Computed values

Compound  Space group  Case  Functional  Remark  Result
trigonal Sn3TiSSe7  P3m1  -  r²SCAN+D3(BJ)-ATM+SOC  -  mean atomic volume 25.1 Å3/atom
monoclinic Sn2Cd2SiO8  C2/m  -  r²SCAN+D3(BJ)  doubtful: it includes the strain energy of another functional's geometry  formation energy from the elements -1.75 eV per atom
trigonal CoYKCl6  P312  -  PET-OMat-S (machine-learned potential)  without LO-TO splitting  maximum zone-center phonon frequency (no LO-TO splitting) 260 cm^-1
tetragonal Al2AgSe4  P-42m  on the lattice of AgAl2Te4  r²SCAN+D4  -  DOS within ~0.2 eV of E_F 0.890 states/eV per atom